First-principles data

Compound & Case & Method & Remark & Vibrational frequency of C in the fixed host (lowest of three modes) [cm⁻¹] & Vibrational frequency of C in the fixed host (middle of three modes) [cm⁻¹] & Vibrational frequency of C in the fixed host (highest of three modes) [cm⁻¹] \\
\hline
an extra C atom in amorphous TaC & in one cell, at the highest saddle of the easiest endless path, with nearby atoms C 1.39, Ta 2.02, Ta 2.05, Ta 2.31 Å away & r2SCAN meta-GGA & a learned potential made the glass; no mode is imaginary here, as the unstable one also moves the host & 123 & 862 & 914 \\
an extra C atom in amorphous Ti42C17N41 & in one cell, at the most stable site, with nearby atoms N 1.33, C 1.45, Ti 2.11, Ti 2.38, Ti 2.60, Ti 2.67 Å away & r2SCAN meta-GGA & a most stable site has a host atom moved to another place, and a lower one may have been missed; a learned potential made the glass & 358 & 596 & 1097 \\
an extra C atom in amorphous Ru70Ta30 & in one cell, at the most stable site, with nearby atoms Ru 2.07, Ru 2.09, Ru 2.14, Ru 2.19, Ta 2.31, Ta 2.35, Ta 2.43 Å away & r2SCAN meta-GGA & a learned potential made the glass & 363 & 511 & 603 \\
additional C atom in a-Ta$_4$N & in one cell, at the highest saddle of the easiest endless path, with nearby atoms Ta 2.00, Ta 2.04, Ta 2.08, Ta 2.11 Å away & r2SCAN meta-GGA & a learned potential made the glass; no mode is imaginary here, as the unstable one also moves the host & 337 & 598 & 665 \\
an extra C atom in amorphous Ru37Ta37N26 & in one cell, at the most stable site, with nearby atoms Ru 2.04, Ta 2.15, Ru 2.17, Ta 2.18, Ta 2.20, Ta 2.29 Å away & r2SCAN meta-GGA & a learned potential made the glass & 480 & 640 & 673 \\
subsurface interstitial C under the Si/Ti-terminated TiSi(210) surface & axes b < c < a, 1.0 C atoms/nm², most stable site up to 2.15 Å deep & rev-vdW-DF2 & a host atom moved far off its site & 304 & 325 & 628 \\